First-principles data

We ran DFT-PBEsol on YGe2TaO8 [I-4] and found that its calculated largest spacing between adjacent energy levels near the Fermi level is 3.392 eV and its calculated E_gap (HOMO-LUMO) is 3.392 eV.